Calculated properties

Ga2AsSe4 (space group P4/nnc, #126)
functional: r2SCAN+rVV10
ΔHf: -0.49 eV per atom

Sr6Si2ON (space group Fm-3m, #225)
functional: r2SCAN+rVV10
ΔHf: -1.07 eV per atom

LaMgIn (space group P-62m, #189)
functional: r2SCAN meta-GGA
ΔHf: -0.54 eV per atom

La6As5S (space group C2/m, #12)
functional: r2SCAN+rVV10
ΔHf: -1.97 eV per atom

Sr2RuCuN (space group P4/mmm, #123)
functional: r2SCAN meta-GGA
ΔHf: -0.28 eV per atom

ScMgPdCu (space group F-43m, #216)
functional: r2SCAN meta-GGA
ΔHf: -0.51 eV per atom

Pr5Ru19P12 (space group P-62m)
functional: r2SCAN meta-GGA
ΔHf: -0.89 eV per atom

Bi4GeSe7 (space group P-3m1, #164)
functional: r2SCAN+rVV10
ΔHf: -0.39 eV per atom

V8Al3 (space group C2/m, #12)
functional: r2SCAN meta-GGA
ΔHf: -0.18 eV per atom

IrIn4S2 (space group C2/m, #12)
functional: r2SCAN+rVV10
ΔHf: -0.45 eV per atom

Na3CeTh2Te6 (space group C2/m)
functional: r2SCAN+rVV10
ΔHf: -1.38 eV per atom

PdZr6Cl15 (space group Im-3m)
functional: r2SCAN+rVV10
ΔHf: -1.97 eV per atom